DFT results

At the PBE0-D3(BJ)//ωB97X-D3(BJ) level, the gas-phase dissociative electron attachment e⁻ + LaCp2(SiH3) → LaCp2⁻ + SiH3 (remark: not checked against measurements; a ground state's spin is unsure) shows a thermochemical threshold energy at 0 K of 2.06 eV. At the ωB97M-V//ωB97X-D3(BJ) level, the gas-phase dissociative ionization e⁻ + LaCl2(NHtBu) → LaCl2 + NHtBu⁺ (rearranged) + 2 e⁻ (remark: not checked against measurements) shows a thermochemical threshold energy at 0 K of 9.00 eV.